Sc2ZnSnO6 [No. 146], +2% uniaxial strain along [0001] by GW (G₀W₀@r2SCAN) -> computed bandgap 5.05 eV
AsP3O4F4 [No. 1] by rVV10 -> computed smallest direct gap 3.802 eV
BaPd3Ga2 [No. 191] by GGA-PBEsol -> product of resistivity and electron mean free path in the ab plane 49.89 10⁻¹⁶ Ω m², ρ_0 × λ (∥ c) 9.019 10⁻¹⁶ Ω m², polycrystalline Poisson's ratio ν (Hill average) 0.306, longitudinal sound speed in the polycrystalline material 4.420 km s⁻¹, v_t (polycrystal) 2.336 km s⁻¹, Debye temperature from elastic constants 293.0 K
LaYCN2O2 [No. 156], at 15 GPa by TASK -> computed smallest direct gap 5.737 eV
Ba2SrWO6 [No. 87] by r²SCAN -> mean atomic volume 15.9 Å³ per atom
HfTa2WO10 [No. 99] by PET-OMat-S (machine-learned potential) -> mean atomic volume 14.8 Å³ per atom
RbScSe2 [No. 164], on the lattice of KScSe2 by DD-RSH-CAM -> computed smallest direct gap 3.255 eV
Mn3Pt2 [No. 123], on the lattice of Mn3Ni2 by OFR2 -> electronic DOS in a window of about ±0.2 eV centered on the Fermi energy 0.819 states/eV per atom, electron spin polarization in an energy window around E_F 25.44 %, largest on-site spin moment 3.533 Bohr magnetons
Hf2GeTiO8 [No. 35], on the lattice of Hf2ZrTiO8 by GGA-PBEsol -> computed bandgap 1.95 eV
PbSn2Te2Se [No. 5] by PET-OMat-S (machine-learned potential) -> mean atomic volume 32.4 Å³ per atom
TiAu4 [I4/m], +0.8% biaxial strain in the (110) plane by r²SCAN (remark: without LO-TO splitting) -> highest-frequency Γ mode without LO–TO splitting 198 1/cm
Cs2Li2HfSe4 [C222] by r²SCAN -> cell parameter a 6.368 Å, b lattice parameter 14.31 Å, cell length c 6.351 Å, ρ 4.443 g/cm3, mean nearest-neighbour (NN) spacing 2.815 Å, mean bond length at the Cs site for 16-fold coordination 4.067 Å